Within rev-vdW-DF2, the reaction HfHCl2* → HfHCl* + Cl* on Hf/N-terminated HfN(100) is found to have a Hf-Cl distance in the transition state (breaking bond) of 3.41 Å, a magnitude of the transition state's imaginary frequency (rigid slab) of 68 cm-1, a net Bader charge on the adsorbate in the transition state of -0.92 e and a zero-point correction to the forward barrier of -0.01 eV.